Simulation summary

crystal & symmetry & theory & result \\
\hline
Li7Ge2O6F3 & Cmc21 & r2SCANh & volume 10.2 Å³ per atom \\
lithium pentafluorooxotellurate(VI) (LiTeOF$_{5}$) & C2/m, monoclinic & r2SCAN+D4 & magnetic moment 0.00 μB per atom \\
BaTa$_{2}$Se$_{4}$ & Cmm2, orthorhombic & DFT-r2SCAN & formation energy -1.30 eV per atom \\
RbInH$_{2}$ & I4/m, tetragonal & DFT-r2SCAN & calculated band gap 1.64 eV \\
Ni$_{3}$Be$_{2}$Sb$_{2}$ & R$\bar{3}$m, rhombohedral & DFT-r2SCAN & density 7.00 g/cm³; energy above competing phases 64 meV/atom; cohesive energy 4.09 eV/atom; states at Fermi level 0.28 per eV per atom \\
Rb$_{3}$Sb$_{2}$ & P4/mbm, tetragonal & the learned potential PET-OMATPES & height above the crystal of the lowest other structure found, in a learned potential at its own relaxed structures -29 meV per atom \\
La$_{2}$MgReO$_{6}$ & P2$_{1}$/c, monoclinic & DFT-r2SCAN & magnetic moment 0.00 μB per atom \\
MgMn2O4 & I41/amd & DFT-r2SCAN & formation energy -2.36 eV per atom \\
BaFe$_{2}$OSe$_{2}$ & P4/mmm, tetragonal & DFT-r2SCAN & density 5.92 g/cm³; energy above competing phases 112 meV/atom; cohesive energy 4.52 eV/atom \\
PbPtF6 & R-3m & DFT-HSE06 & calculated least direct gap 4.34 eV \\
RhTe$_{3}$ & Im$\bar{3}$, cubic & r2SCAN+rVV10 & calculated band gap 0.00 eV \\
KH2SeI & Pmma & rev-vdW-DF2 & calculated band gap 3.39 eV \\
VO(AsO4) & Cc & r2SCAN+U & density 3.91 g/cm³; energy above competing phases -24 meV/atom \\
ScPtBe & P6$_{3}$/mmc, hexagonal & DFT-r2SCAN & formation energy -0.89 eV per atom \\
NpRh$_{2}$Si$_{2}$ & I4/mmm, tetragonal & DFT-r2SCAN & largest atomic moment 3.63 μB; magnetisation 0.00 T; size of the spin polarisation at Fermi level 0.0 %; lead of parallel spins over the best other order -8 meV per magnetic atom \\
SrTi$_{2}$Bi$_{2}$O & P4/mmm, tetragonal & PBEsol+DMFT at 600 K with a fixed double counting, paramagnetic & paramagnet's gap by DMFT 0.0 eV; mass enhancement by DMFT 1.4; electronic heat capacity coefficient γ by DMFT, per formula unit 12.6 mJ/(mol K²); largest instantaneous local moment along one axis by DMFT 1.56 μB; paramagnet's largest lasting local moment along one axis by DMFT 0.3 μB \\